First-principles data

Formula; System; Method; Remark; Result
K on Ta's site in amorphous Ir45Ta55; mean over sites; RPBE on r2SCAN geometries; "not checked against measurements; a learned potential made the glass; only 2 sites gave a value"; substitution energy (against bulk K and bulk Ta) 6.13 eV
Zn at an W site in a-W50Si20N30; site-averaged; DFT-r2SCAN; "not checked against measurements; a learned potential made the glass; the glass settled further at some sites"; substitution energy (against bulk Zn and bulk W) 1.04 eV
H in place of one Ru atom 2.3 Å below the Ru(10-11) surface; H sits at the side of the vacancy, whose formation is included; r2SCAN+rVV10 on rescaled rev-vdW-DF2 geometries; the same calculation in rev-vdW-DF2 missed its lab check on pure metals; "substitution energy (H taken from gaseous ½ H2, Ru returned to solid Ru) 2.62 eV; segregation energy (from the like site 4.4 Å deep, negative if this site is favored) 0.03 eV"
NiAl(100) slab with one Ir atom substituted at the Ni site 4.3 Å below its Al-terminated surface; -; r2SCAN+rVV10 on rescaled rev-vdW-DF2 geometries; "the same calculation in rev-vdW-DF2 missed its lab check on pure metals; the clean slab may be magnetic"; substitution energy (Ir taken from solid Ir, Ni returned to ferromagnetic solid Ni) -0.55 eV
Ag_Ti in TiSi(210) (Si/Ti-terminated, site depth 0.4 Å); axes b < c < a; r2SCAN+rVV10 on rescaled rev-vdW-DF2 geometries; the same calculation in rev-vdW-DF2 missed its lab check on pure metals; "substitution energy (Ag taken from solid Ag, Ti returned to solid Ti) 1.65 eV; segregation energy (from the like site 5.1 Å deep, negative if this site is favored) -1.90 eV"
one Nb atom replacing an Ti atom in the topmost plane of the C54-TiSi2(131) surface terminated by both Si and Ti; cell edges a₀ < b₀ < c₀; RPBE on rescaled rev-vdW-DF2 geometries; the same calculation in rev-vdW-DF2 missed its lab check on pure metals; "substitution energy (Nb taken from solid Nb, Ti returned to solid Ti) 0.37 eV; segregation energy (from the like site 4.6 Å deep, negative if this site is favored) 0.43 eV"
Y at an Ru site in a-Ru50Ti50; site-averaged; DFT-r2SCAN; "not checked against measurements; a learned potential made the glass"; substitution energy (against bulk Y and bulk Ru) 1.68 eV
Pd on Mo's site in amorphous MoN; mean over sites; RPBE on r2SCAN geometries; "not checked against measurements; a learned potential made the glass"; substitution energy (against bulk Pd and bulk Mo) 1.78 eV